Simulation summary

## rhombohedral Mg4IrAu2 in R-3m, No. 166
DFT-r2SCAN results
remark: metallic, and in good metals electrons carry most of the heat
bulk over shear modulus: 2.24
longitudinal sound speed: 3.95 km/s
transverse sound speed: 2.09 km/s
mean sound speed: 2.34 km/s
Debye temperature: 264 K
minimum lattice thermal conductivity: 0.65 W/(m K)

## monoclinic GaSbTe3 in P21/m, No. 11
r2SCAN+rVV10 results
bulk over shear modulus: 1.86
longitudinal sound speed: 2.59 km/s
transverse sound speed: 1.45 km/s
mean sound speed: 1.61 km/s
Debye temperature: 149 K
minimum lattice thermal conductivity: 0.30 W/(m K)

## CoNbO4 in C2/m
r2SCAN+U results
bulk over shear modulus: 2.35
longitudinal sound speed: 7.71 km/s
transverse sound speed: 4.01 km/s
mean sound speed: 4.49 km/s
Debye temperature: 588 K
minimum lattice thermal conductivity: 1.7 W/(m K)

## tetragonal Sc5RhPd4 in P4/mmm, No. 123
DFT-r2SCAN results
remark: metallic, and in good metals electrons carry most of the heat
bulk over shear modulus: 3.26
longitudinal sound speed: 5.01 km/s
transverse sound speed: 2.34 km/s
mean sound speed: 2.63 km/s
Debye temperature: 301 K
minimum lattice thermal conductivity: 0.80 W/(m K)